- lone Ru adatom on two epitaxial Zn monolayers strained to the in-plane lattice of the underlying Cu(100): r2SCAN+rVV10 (remark: a lower site may have been missed; the adatom is metastable, as it's lower once it enters or rearranges the surface; the adatom is partly embedded, or the surface buckles under it; the added element's arrangement is assumed) nearest-neighbor Zn distance at the lowest-energy site 2.35 Å, height h at the preferred adsorption site, above the top atom of the clean surface 1.22 Å, atoms-in-molecules (AIM) charge at the lowest-energy site -0.45 e, absolute Hirshfeld spin moment of the adatom at its most stable site 0.97 Bohr magnetons